Computed values

compound  space group  system  functional  remark  result
MoNb$_{5}$  P4/mmm  -  r2SCAN+rVV10  -  ρ 8.92 g/cm3; formation energy with respect to competing phases 6 meV atom⁻¹; cohesive energy E$_{c}$ 6.69 eV per atom; electronic density of states at the Fermi level N(E$_{F}$) 1.09 per eV per atom
Hg$_{4}$MgTe$_{5}$  I-4m2  -  r2SCAN  -  magnetic moment 0.00 μ_B/atom
Ba2CuO4  I4/mmm  -  r2SCAN  -  volume per atom 14.8 Å^3/atom
In$_{3}$Rh$_{4}$Sc  I4/mmm  (001)-oriented surface  r2SCAN  -  workfunction 4.13 eV
NTa$_{3}$Zn$_{3}$  Fd-3m  -  r2SCAN  -  ρ 12.93 g/cm3; formation energy with respect to competing phases -1 meV atom⁻¹; cohesive energy E$_{c}$ 5.27 eV per atom; electronic density of states at the Fermi level N(E$_{F}$) 0.52 per eV per atom
Ag$_{4}$Ir$_{3}$O$_{32}$S$_{8}$V  P-1  -  r2SCANh  -  calculated bandgap 2.00 eV
bismuth scandate (BiScO$_{3}$)  R3c  (0001)-oriented surface  r2SCAN  may be polar  surface energy γ 1.27 J/m^2
C15 LaPt2  Fd-3m  interstitial C  r2SCAN  -  E$_{b}$ of one added C atom -2.39 eV; relaxation volume of one C interstitial 21.3 Å³; ΔM$_{tot}$ of the cell on adding one C atom 0.00 μ_B
OsSiZr  P-62m  -  r2SCAN  -  ρ 10.76 g/cm3; formation energy with respect to competing phases 14 meV atom⁻¹; cohesive energy E$_{c}$ 7.06 eV per atom; electronic density of states at the Fermi level N(E$_{F}$) 0.44 per eV per atom
fluorite-type PtSn$_{2}$  -  (331)-oriented surface  r2SCAN  -  surface energy γ 0.65 J/m^2
Ag8Hg3Ge4MoO16  C2  -  HSE06  -  calculated direct band gap 1.01 eV
In2SiS4  C2/m  -  HSE06  -  calculated direct band gap 1.00 eV